We ran DFT (r2SCAN) on Li3Sc3ZrS8 [R-3m] and found that its Sc 3d orbital occupancy per atom is 1.6, its Zr 4d orbital occupancy per atom is 2.6, its S 3p orbital occupancy per atom is 4.9 and its band center ε_3p − E<sub>VBM</sub> of occupied S states is -2.13 eV.
We ran r2SCAN+rVV10 on InCmCl<sub>6</sub> [#5] and found that its effective mass of electrons at an angle of 8° to [101] is 1.1 m₀, its m<sub>e</sub>* along b is 1.5 m₀ and its effective mass of electrons at an angle of 12° to [10−1] is 2.5 m₀.
When ScHfPt<sub>4</sub>In<sub>2</sub> [#187] is calculated with DFT (r2SCAN), the ε<sub>2</sub>^inter(3 eV) is 15 and the ε<sub>2</sub>^inter(5 eV) is 8.2.
When AgMg<sub>2</sub>Nb<sub>2</sub>O<sub>8</sub> [#2] is calculated with DFT (r2SCAN), the elastic constant C<sub>11</sub> is 245 GPa, the elastic constant C<sub>12</sub> is 92.2 GPa, the elastic constant C<sub>13</sub> is 95.1 GPa, the elastic constant C<sub>22</sub> is 187 GPa, the elastic constant C<sub>23</sub> is 86.3 GPa and the elastic constant C<sub>33</sub> is 191 GPa.
When the 119Sn Mössbauer resonance in BaAuAl<sub>2</sub>Sn [#107] is calculated with DFT (r2SCAN), the Sn IS vs. CaSnO<sub>3</sub> or SnO<sub>2</sub> is 1.99 mm/s.
When MoH<sub>2</sub>Br<sub>6</sub> [#2] is calculated with r2SCAN+U+rVV10, the density of states effective mass for electrons is 1.7 m₀, the effective DOS N<sub>c</sub> (T = 300 K) is 5.7e+19 per cm³, the separation between the lowest conduction band and the next one of the same spin is 0.42 eV, the exchange splitting between the conduction band minima of the two spin channels is 2.22 eV, the hole effective mass m<sub>p</sub>* is 1.6 m₀ and the m*<sub>DOS</sub>,h is 1.7 m₀.
When tetragonal Nb<sub>5</sub>Ge<sub>3</sub> is calculated with DFT (r2SCAN), the B<sub>0</sub> is 190 GPa.
We ran DFT (r2SCAN) on TbNiBC [#129] and found that its Drude plasma frequency is 3.42 eV, its root-mean-square Fermi velocity is 5.72 ×10⁵ m/s, its ρ·λ is 26.1 ×10⁻¹⁶ Ω m², its ω<sub>p</sub>,min is 3.28 eV, its max. plasma freq. is 3.49 eV and its product of resistivity and electron mean free path along the most favourable axis is 26.1 ×10⁻¹⁶ Ω m².